| formula | symmetry | system | functional | remark | result |
|---|---|---|---|---|---|
| monoclinic Al₇BN₈ | Cm, no. 8 | Y at the B position (Y_B), ordered phase of the alloy | r²SCAN | - | closest yttrium–nitrogen distance, charge state +1 2.18 angstrom; Y displacement from the ideal lattice site, charge state +1 0.14 angstrom; closest yttrium–nitrogen distance, charge state 0 2.18 angstrom; Y displacement from the ideal lattice site, charge state 0 0.19 angstrom |
| monoclinic ordered Sc₀.₁₂₅Al₀.₈₇₅N | Cm, no. 8 | Y at the Al position (Y_Al), ordered-alloy cell, site 2a, N coordination number 4, mean interatomic distance to these N atoms 1.91 Å | r²SCAN | this charge state isn't settled | closest yttrium–nitrogen distance, charge state +1 2.16 angstrom; Y displacement from the ideal lattice site, charge state +1 0.14 angstrom |